{"compound": "F-Ge(100) surface (2×1, 1 F on each dimer atom)", "system": "etch step (*Ge)2(*GeF)GeF + HF(g) → (*Ge)(*GeF)GeF2 + *GeH (HF breaking the Ge-Ge back bond), 1.28 nm² cell", "method": "r2SCAN+rVV10", "Ge-F distance at the transition state (a bond that the reaction forms) [Å]": 1.94, "Ge-H distance at the transition state (a bond that the reaction forms) [Å]": 1.89, "scissile F–H bond length in the transition structure [Å]": 1.12, "TS bond distance of the Ge–Ge bond cleaved in the reaction [Å]": 3.10, "lower limit of the transition-state imaginary vibrational frequency [cm⁻¹]": 543}